## gaseous Hf(OMe)4(SMe2), name: (dimethyl sulfide)tetramethoxohafnium
ωB97X-D3(BJ) results
length of the shortest bond between central Hf and ligand O: 1.938 Å
largest Hf–O separation between centre and ligand: 1.983 Å
Hf–S distance: 2.800 Å
smallest ∠(O–Hf–O): 100 deg
max. bond angle O-Hf-O: 120 deg
narrowest O–Hf–S angle: 78 deg